ordered LaGa0.5Al3.5 (P4mm, no. 99), neutral vacancy on the Al sublattice (site 3 of 5), cell size N_atoms = 30 by r²SCAN → average outward displacement of the defect's nearest neighbors -0.206 angstrom, largest host-atom relaxation distance 0.240 angstrom
Zr3PtNi2Zn3 (P31m), neutral Zn-on-Zr antisite, 27-atom cell by r²SCAN → average outward displacement of the defect's nearest neighbors -0.027 angstrom, largest host-atom relaxation distance 0.204 angstrom
La2YGaN (P4/mmm, no. 123), neutral Ga-on-La antisite defect, cell size N_atoms = 30 by r²SCAN (remark: doubtful: the cell's symmetry or starting geometry may have kept it from a lower structure) → average outward displacement of the defect's nearest neighbors 0.081 angstrom, largest host-atom relaxation distance 0.290 angstrom
Fe2Pt3Ni3 (F222, no. 22), neutral Ni-on-Pt antisite defect (next to 4 Fe, 4 Ni and 4 Pt), cell size N_atoms = 32 by r²SCAN → average outward displacement of the defect's nearest neighbors -0.042 angstrom, largest host-atom relaxation distance 0.053 angstrom